Calculated properties

Calculations on W on Si's site in 3C-SiC (space group F-43m) (3C polytype, charge 0, spin 1, about Td symmetry, nucleus: Si with 4 C at 1.88 to 1.89 Å, 6.18 Å from the atom with the most spin, mean of 12 alike) with DD-PBE0 on HSE06 geometries (remark: the isotropic part lacks core polarization) yield an isotropic ²⁹Si hyperfine coupling a of -1.35 MHz and an axial ²⁹Si hyperfine coupling b (A∥ = a + 2b) of -0.09 MHz. With DFT-HSE06, we obtain for the Ga-Cu pair (Ga_{Si}–Cu_{i}) in α-quartz SiO2 (charge -1, spin 1/2, about C1 symmetry, nucleus: Si with 4 O at 1.64 to 1.72 Å and 1 Cu at 2.34 Å, 2.34 Å from the atom with the most spin) (remark: this charge is never the stable one; the isotropic part lacks core polarization) an isotropic ²⁹Si hyperfine coupling a of -300 MHz and an axial ²⁹Si hyperfine coupling b (A∥ = a + 2b) of -21.1 MHz. Calculations on the Al-Si pair (Al_{Si}–Si_{N}) in β-Si3N4 (charge +1, spin 1/2, on the N site with 3 Si at a mean 1.73 Å, about C1 symmetry, nucleus: Si with 3 N at 1.71 to 1.73 Å and 1 Si at 2.21 Å, 2.21 Å from the atom with the most spin) with r2SCAN on HSE06 geometries (remark: this charge is never the stable one; the isotropic part lacks core polarization) yield an isotropic ²⁹Si hyperfine coupling a of -22.0 MHz and an axial ²⁹Si hyperfine coupling b (A∥ = a + 2b) of -4.24 MHz. Calculations on the Se-Sn pair (Se_{Si}–Sn_{Si}) in Si-I (charge +1, spin 1/2, about C3v symmetry, nucleus: Si with 4 Si at 2.35 to 2.36 Å, 3.7 Å from the atom with the most spin, mean of 6 alike) with r2SCAN on HSE06 geometries (remark: probably depends on the cell's size; the isotropic part lacks core polarization) yield an isotropic ²⁹Si hyperfine coupling a of -13.6 MHz and an axial ²⁹Si hyperfine coupling b (A∥ = a + 2b) of -0.80 MHz. Calculations on the B-vacancy pair (B_{Si}–Va_{O}) in zircon-type HfSiO4 (charge 0, spin 1/2, about Cs symmetry, nucleus: Si with 4 O at 1.62 to 1.63 Å, 3.6 Å from the atom with the most spin) with DD-PBE0 on HSE06 geometries (remark: the isotropic part lacks core polarization) yield an isotropic ²⁹Si hyperfine coupling a of -11.9 MHz and an axial ²⁹Si hyperfine coupling b (A∥ = a + 2b) of -0.69 MHz.